Ni2RhTe4 (space group C2/m); LAK (remark: doubtful: it includes the strain energy of another functional's geometry); energy of mixing from Rh3Te4 and Ni3Te4 in the C2/m structure: -1.921 meV/atom